[r²SCAN] monoclinic Cd2C3 (space group C2/m), on the lattice of Mg2C3: lowest zone-center optical phonon frequency (negative if imaginary) = 96.96 cm^-1
[PBEsol] Ba2In2O5 (space group C2/m): lowest zone-center optical phonon frequency (negative if imaginary) = 83.89 cm^-1, mean high-frequency relative permittivity = 4.600, mean κ_lat (T = 300 K) = 2.462 W m⁻¹ K⁻¹, κl,avg (300 K, no isotope scattering) = 2.463 W m⁻¹ K⁻¹, static refractive index n(0) averaged over directions = 2.145
[PBEsol] RbMgAuTe2 (space group Cmme): lowest zone-center optical phonon frequency (negative if imaginary) = -26.85 cm^-1, mean high-frequency relative permittivity = 6.106, static refractive index n(0) averaged over directions = 2.471
[HSE06] orthorhombic HfRh2Zn (space group Pmmm): lowest zone-center optical phonon frequency (negative if imaginary) = 120.0 cm^-1
[GFN1-xTB (tight binding)] orthorhombic BN (space group Fmm2): lowest zone-center optical phonon frequency (negative if imaginary) = 635.2 cm^-1
[PBEsol] rhombohedral NaBiS2 (space group R-3m): lowest zone-center optical phonon frequency (negative if imaginary) = -75.10 cm^-1, mean high-frequency relative permittivity = 7.485, static refractive index n(0) averaged over directions = 2.736, optical birefringence (extraordinary minus ordinary) = -0.926
[r²SCAN] tetragonal WNi6Sn (space group P4/mmm): lowest zone-center optical phonon frequency (negative if imaginary) = 108.8 cm^-1
[PBEsol] hexagonal VCrIr3Fe3 (space group P-6m2) (remark: doubtful): lowest zone-center optical phonon frequency (negative if imaginary) = 109.2 cm^-1
[PBEsol] orthorhombic Zn3TeS2 (space group I212121), +1% biaxial strain in the (001) plane: lowest zone-center optical phonon frequency (negative if imaginary) = 45.91 cm^-1
[r²SCAN] trigonal La2YO3 (space group P-3m1), -1.2% biaxial strain in the (0001) plane: lowest zone-center optical phonon frequency (negative if imaginary) = 100.9 cm^-1
[HSE06] LuRu3B (space group Pm-3m), on the lattice of HfRu3B: lowest zone-center optical phonon frequency (negative if imaginary) = 123.6 cm^-1
[PET-OMat-S (machine-learned potential)] rhombohedral CuGePSe (space group R3m): lowest zone-center optical phonon frequency (negative if imaginary) = 58.35 cm^-1
[r²SCAN+D3(BJ)] BiGaSb2S6 (space group R3m), on the lattice of BiInSb2S6: lowest zone-center optical phonon frequency (negative if imaginary) = -54.26 cm^-1
[r²SCAN] trigonal HfTaSi2C4 (space group P3m1): lowest zone-center optical phonon frequency (negative if imaginary) = 61.92 cm^-1
[r²SCAN] Mg3Hg3Se5Te (space group P3m1), on the lattice of Cd3Hg3Se5Te: lowest zone-center optical phonon frequency (negative if imaginary) = 17.07 cm^-1
[PET-OMat-S (machine-learned potential)] hexagonal Ba2ZnCuP2 (space group P-6m2): lowest zone-center optical phonon frequency (negative if imaginary) = 55.00 cm^-1
[PBEsol] NaBiSe2 (space group R-3m), on the lattice of NaErSe2: lowest zone-center optical phonon frequency (negative if imaginary) = 87.03 cm^-1
[r²SCAN] monoclinic Na2SrI4 (space group C2/m): lowest zone-center optical phonon frequency (negative if imaginary) = 28.54 cm^-1, mean high-frequency relative permittivity = 3.128, static refractive index n(0) averaged over directions = 1.769
[rVV10] trigonal NbReSeTe3 (space group P3m1): lowest zone-center optical phonon frequency (negative if imaginary) = 22.48 cm^-1
[PET-OMat-S (machine-learned potential)] rhombohedral LiYSSe (space group R3m): lowest zone-center optical phonon frequency (negative if imaginary) = 125.2 cm^-1
[HSE06] orthorhombic HZnOF (space group Pnma), +3% shear strain between [100] and [010]: lowest zone-center optical phonon frequency (negative if imaginary) = 66.09 cm^-1
[r²SCAN] rhombohedral Mn2Ge2STe3 (space group R3m) (remark: not the ground state): lowest zone-center optical phonon frequency (negative if imaginary) = -45.91 cm^-1
[PBEsol] lime (CaO), +5.4% shear strain between [110] and [001]: lowest zone-center optical phonon frequency (negative if imaginary) = 268.1 cm^-1, mean high-frequency relative permittivity = 3.865, static refractive index n(0) averaged over directions = 1.966; vs experimental value: unstrained CaO (lime, cubic, Fm-3m): refractive index = 1.837 (at 589 nm); unstrained CaO (rocksalt, Fm-3m): electronic permittivity = 3.33
[r²SCAN+D3(BJ)] trigonal TiSnPtS6 (space group P3m1), on the lattice of HfSnPtS6: lowest zone-center optical phonon frequency (negative if imaginary) = 20.41 cm^-1
[PET-MAD-S 1.6 (machine-learned potential)] trigonal Sc2S (space group P-3m1), +1.2% uniaxial strain along [1-100]: lowest zone-center optical phonon frequency (negative if imaginary) = 180.0 cm^-1
[PBEsol] orthorhombic Ti2TaAl3 (space group Pmmm): lowest zone-center optical phonon frequency (negative if imaginary) = 71.90 cm^-1, λ = 0.438, electron mean free path at 300 K = 6.212 nm
[PBEsol] orthorhombic ScZr2N2 (space group Immm): lowest zone-center optical phonon frequency (negative if imaginary) = 201.8 cm^-1, λ = 0.510, electron mean free path at 300 K = 4.910 nm
[r²SCAN+D3(BJ)] beta-GaS (space group P63/mmc), +2.25% shear strain between [1-100] and [11-20]: lowest zone-center optical phonon frequency (negative if imaginary) = 21.23 cm^-1
[r²SCAN+D4] tetragonal RbNaCd2P2 (space group P4mm), on the lattice of RbNaMg2P2: lowest zone-center optical phonon frequency (negative if imaginary) = 75.80 cm^-1
[rVV10] AgAuS2 (space group C2/m): lowest zone-center optical phonon frequency (negative if imaginary) = 47.87 cm^-1
[PET-OMat-S (machine-learned potential)] rhombohedral Pb3SnO6 (space group R-3), at 6 GPa: lowest zone-center optical phonon frequency (negative if imaginary) = 43.95 cm^-1
[SevenNet-l3i5 (machine-learned potential)] orthorhombic InGa3PSb2As (space group Pmm2), -1% uniaxial strain along [001]: lowest zone-center optical phonon frequency (negative if imaginary) = 56.43 cm^-1